Simulation summary

Ru (space group P63/mmc, no. 194), Si substituting for Ru at the (10-11) coherent twin boundary; RPBE on r²SCAN geometries (remark: not checked against measurements); ΔE_seg (smaller-volume site in the fault plane, negative = segregation favored) -0.742 eV
CSi (space group P63mc, no. 186), substitutional Hf on the Si site at the (4,1) stacking fault on the (0001) plane, 4H polytype, Zhdanov numbers counted towards the Si face, charge 0; r²SCAN (VASP) (remark: not checked against measurements); segregation energy at the site closest to the fault plane (relative to the bulk cubic site, negative if bound) 0.205 eV; segregation energy E_seg from the bulk cubic (k) site to the most favourable site near the fault (negative for binding) 0.009 eV